DFT results

formula & system & functional & remark & calculated electronic band gap [eV] \\
\hline
WMoO6 & sheet & DFT-LDA & doubtful: the gap is so narrow that the bands may be crossed or inverted & 0.09 \\